With r²SCAN, we obtain for ordered BeSn0.5Si0.5P2 (I-4) a slope of Eg(T) at T = 300 K of -0.26 meV/K, a zero-point renormalisation (ZPR) of Eg of -75 meV, an Eg(300 K) − Eg(static lattice) of -122 meV, an Eg(300 K) − Eg(0 K) of -47 meV and a directionally averaged high-frequency permittivity of 9.30.

Calculations on ZnIn2GeO6 (R3) with r²SCAN (remark: signs depend on the cell's orientation) yield a d11 (SHG) of 1.59 pm/V, a d33 (SHG) of -1.41 pm/V, a d31 (SHG) of 1.16 pm/V and a d22 (SHG) of 0.59 pm/V.

With r²SCAN, we obtain for CaB5O7F3 (Cmc21) (remark: signs depend on the cell's orientation) an ionic contribution to the electro-optic coefficient r51 of 0.68 pm/V, an ionic contribution to the electro-optic coefficient r13 of 0.46 pm/V, an ionic contribution to the electro-optic coefficient r33 of -0.14 pm/V, an ionic contribution to the electro-optic coefficient r42 of -0.05 pm/V and an ionic contribution to the electro-optic coefficient r23 of 0.23 pm/V.

Calculations on electrons in SrCd2Sb2 (P-3m1) with HSE06+SOC yield a peak thermoelectric power factor per relaxation time at 300 K for a thermopower magnitude of 100 μV/K or more of 6.0 ×10¹⁰ W/(m K² s), a peak thermoelectric power factor per relaxation time at 600 K for a thermopower magnitude of 100 μV/K or more of 13 ×10¹⁰ W/(m K² s) and a peak thermoelectric power factor per relaxation time at 900 K for a thermopower magnitude of 100 μV/K or more of 38 ×10¹⁰ W/(m K² s).

With r²SCAN+SOC, we obtain for electrons in SnH5C2PO3 (Cc) a maximum power factor per unit relaxation time (PF/τ) at 300 K of 6.3 ×10¹⁰ W/(m K² s), a maximum power factor per unit relaxation time (PF/τ) at 600 K of 12 ×10¹⁰ W/(m K² s) and a maximum power factor per unit relaxation time (PF/τ) at 900 K of 15 ×10¹⁰ W/(m K² s).

With r²SCAN, we obtain for 1H-CaAlSi (P-6m2) a critical temperature for superconductivity with Coulomb parameter μ* = 0.10 of 6.4 K and a critical temperature for superconductivity with Coulomb parameter μ* = 0.16 of 4.0 K.

With r²SCAN+rVV10, we obtain for Fr2Ag2ZrSe4 (C222) a vibrational free energy at 50 K of 18 meV/atom, a vibrational free energy at 100 K of 9 meV/atom, a vibrational free energy at 200 K of -23 meV/atom, a vibrational free energy at 298 K of -67 meV/atom, a vibrational free energy at 600 K of -245 meV/atom and a vibrational free energy at 1000 K of -540 meV/atom.

With r²SCAN+SOC, we obtain for ordered HgSe0.75S0.25 (Pmn21) (remark: The undoped crystal's own electrons and holes change the coefficient by 10 μV/K or more up to 10¹⁹ per cm³ at 300 K, up to 10²⁰ at 600 K and up to 10²⁰ at 900 K, and the second set's often at heavier doping and lower temperature too. Those values, of which some even have their sign reversed, hang on the gap, and on giving electrons and holes the same relaxation time. r2SCAN usually makes a gap too narrow. HSE06 gives these bands a gap of 0.01 eV) an a-axis Seebeck coefficient αa (undoped, T = 300 K) of -76 μV K⁻¹, an a-axis Seebeck coefficient αa (undoped, T = 600 K) of -65 μV K⁻¹, an a-axis Seebeck coefficient αa (undoped, T = 900 K) of -59 μV K⁻¹, an intrinsic Seebeck coefficient along the b axis at 300 K of -82 μV K⁻¹, an intrinsic Seebeck coefficient along the b axis at 600 K of -68 μV K⁻¹ and an intrinsic Seebeck coefficient along the b axis at 900 K of -60 μV K⁻¹.

With r²SCAN, we obtain for Bi2Mg4O9 (P-3c1) an averaged Bi self-IFC of 476 N/m, an averaged Mg self-IFC of 157 N/m and an averaged O self-IFC of 193 N/m.

With r²SCAN, we obtain for ordered In0.5Ga0.5O (R-3m) an averaged In self-IFC of 120 N/m, an averaged Ga self-IFC of 261 N/m and an averaged O self-IFC of 199 N/m.

Calculations on electrons in KC3O5N4H (P-1) with HSE06+SOC (remark: The electrons are so heavy that they may hop rather than move in bands, which the calculation assumes) yield a Seebeck coefficient (1e+18 cm⁻³ doping, 900 K) of -795 μV K⁻¹, a Seebeck coefficient (1e+19 cm⁻³ doping, 900 K) of -597 μV K⁻¹, a Seebeck coefficient (1e+20 cm⁻³ doping, 900 K) of -398 μV K⁻¹ and a Seebeck coefficient (1e+21 cm⁻³ doping, 900 K) of -194 μV K⁻¹.

Calculations on electrons in K2ScSi4O10F (I4/m) with r²SCAN+SOC yield a maximum power factor per unit relaxation time (PF/τ) at 300 K of 3.0 ×10¹⁰ W/(m K² s), a maximum power factor per unit relaxation time (PF/τ) at 600 K of 8.3 ×10¹⁰ W/(m K² s) and a maximum power factor per unit relaxation time (PF/τ) at 900 K of 14 ×10¹⁰ W/(m K² s).

Calculations on electrons in Sr3CaTe4 (Cmmm) with r²SCAN+SOC yield a Seebeck coefficient (1e+18 cm⁻³ doping, 600 K) of -574 μV K⁻¹, a Seebeck coefficient (1e+19 cm⁻³ doping, 600 K) of -377 μV K⁻¹, a Seebeck coefficient (1e+20 cm⁻³ doping, 600 K) of -189 μV K⁻¹ and a Seebeck coefficient (1e+21 cm⁻³ doping, 600 K) of -58 μV K⁻¹.

With r²SCAN+rVV10, we obtain for Tl2AgI3 (R-3) an rms vibrational amplitude of thallium in the c direction at 298 K of 0.180 Å, a root mean square atomic displacement (Tl, ⊥ c, 298 K) of 0.197 Å, an rms vibrational amplitude of silver in the c direction at 298 K of 0.173 Å, a root mean square atomic displacement (Ag, ⊥ c, 298 K) of 0.224 Å, an rms vibrational amplitude of iodine in the c direction at 298 K of 0.152 Å and a root mean square atomic displacement (I, ⊥ c, 298 K) of 0.162 Å.

Calculations on LaGaOS2 (Pca21) (temperature: 300 K) with r²SCAN yield a phonon thermal conductivity of 5.1 W/m·K, an isotopically pure lattice thermal conductivity of 5.1 W/m·K, a lattice thermal conductivity including grain-boundary scattering (100 nm grains) of 3.2 W/m·K, a lattice thermal diffusivity (D_lat) of 2.8 mm²/s, an isochoric heat capacity Cv of 1.81 MJ/(m³ K) and a heat-capacity-weighted anharmonic phonon linewidth as a percentage of frequency of 1.4.

Calculations on L10 MnGa with GGA-PBEsol yield a plasma frequency per spin channel of 2.7 eV, a per-spin electronic density of states D(EF) of 0.22 per eV per atom, an electron–phonon coupling constant λ for each spin channel of 0.25 and a λtr (each spin) of 0.25.

Calculations on double perovskite La2ZnMnO6 (temperature: 600 K) with r²SCAN+U yield an ω at 50% κph accumulation (100 nm grains) of 63 1/cm and an ω at 90% κph accumulation (100 nm grains) of 347 1/cm.

With HSE06+SOC, we obtain for electrons in AlGeP (P3m1) a Seebeck coefficient (1e+18 cm⁻³ doping, 600 K) of -603 μV K⁻¹, a Seebeck coefficient (1e+19 cm⁻³ doping, 600 K) of -405 μV K⁻¹, a Seebeck coefficient (1e+20 cm⁻³ doping, 600 K) of -216 μV K⁻¹ and a Seebeck coefficient (1e+21 cm⁻³ doping, 600 K) of -80 μV K⁻¹.

Calculations on holes in ZnTa2O6 (P42/mnm) with HSE06+SOC yield a Seebeck coefficient (1e+18 cm⁻³ doping, 600 K) of 683 μV K⁻¹, a Seebeck coefficient (1e+19 cm⁻³ doping, 600 K) of 485 μV K⁻¹, a Seebeck coefficient (1e+20 cm⁻³ doping, 600 K) of 292 μV K⁻¹ and a Seebeck coefficient (1e+21 cm⁻³ doping, 600 K) of 136 μV K⁻¹.

With HSE06+SOC, we obtain for CuAlOSe (P4/nmm) a thermopower S (undoped, T = 300 K) of 56 μV K⁻¹, a thermopower S (undoped, T = 600 K) of 65 μV K⁻¹ and a thermopower S (undoped, T = 900 K) of 64 μV K⁻¹.

With r²SCAN, we obtain for NaYS2 (R-3m) an effective LO phonon energy ħω_LO of 40 meV.

Calculations on ZnIn2SnP4 (I-42m) (temperature: 300 K) with r²SCAN yield a phonon thermal conductivity of 38 W/m·K, an isotopically pure lattice thermal conductivity of 41 W/m·K, a lattice thermal conductivity including grain-boundary scattering (100 nm grains) of 10 W/m·K, a lattice thermal diffusivity (D_lat) of 25 mm²/s, an isochoric heat capacity Cv of 1.54 MJ/(m³ K) and a heat-capacity-weighted anharmonic phonon linewidth as a percentage of frequency of 0.33.

Calculations on CoPdF6 (R-3) with r²SCAN+U and HSE06 yield a wavenumber of the most intense infrared band of 571 1/cm, an IR intensity of the most intense mode of 948 km/mol, a combined IR intensity of all vibrational modes of 1836 km/mol and a max. polar LO freq. of 634 1/cm.

Calculations on Pt2ZrO6 (P-31m) with r²SCAN yield an ε∞ of 7.22, an ionic dielectric constant of 10.9, an index of refraction of 2.69, an optical birefringence of 0.297, a sub-gap reflectivity R of 0.209 and an optical polarizability of 16.7 Å³ per formula unit.